DFT results

HSE06 hybrid DFT run on LiCr2VO6 (space group R3) finished: calculated energy band gap = 2.5 eV
HSE06 hybrid DFT run on Rb2BaUSe4 (space group P2/m, #10) finished: calculated energy band gap = 2.2 eV
HSE06 hybrid DFT run on C9H27Si3Sn (space group R32, #155) finished: calculated energy band gap = 4.6 eV
r2SCAN meta-GGA run on SrHfPd2 (space group P4/mmm, #123) finished: calculated energy band gap = 0.0 eV
HSE06 hybrid DFT run on NaLuAs2O7 (space group C2, #5) finished: calculated energy band gap = 5.7 eV
HSE06 hybrid DFT run on IF7 (space group Aea2) finished: calculated energy band gap = 4.2 eV
r2SCAN meta-GGA run on Mg2Pd2Zn3 (space group C2/m, #12) finished: calculated energy band gap = 0.0 eV
HSE06 hybrid DFT run on MnAuSe2 (space group Ibam, #72) finished: calculated energy band gap = 0.0 eV
r2SCAN meta-GGA run on MnAu5 (space group P-62m, #189) finished: calculated energy band gap = 0.0 eV
r2SCAN meta-GGA run on Sc4AlSnN (space group Cmcm) finished: calculated energy band gap = 0.0 eV
r2SCAN meta-GGA run on Al2O3 (space group P-31c, #163) finished: calculated energy band gap = 6.7 eV; vs observed: Al2O3 (phase not stated): band gap 8.7 eV
HSE06 hybrid DFT run on TlNdTe2 (space group R-3m, #166) (remark: 4f levels left out) finished: calculated energy band gap = 0.9 eV